We ran r²SCAN on defect chalcopyrite ZnGa2Te4 in I-4 and found that its r2SCAN-calculated ε_inf is 9.07.
When ilmenite AgSbO3 in R-3 is calculated with r²SCAN, the r2SCAN-calculated ε_inf is 4.30.
When Mg(OH)F in Pnma, No. 62 is calculated with r²SCAN, the r2SCAN-calculated ε_inf is 2.23.
We ran r²SCAN on AcAgSe2 in P2_1/c, No. 14 and found that its r2SCAN-calculated ε_inf is 7.59.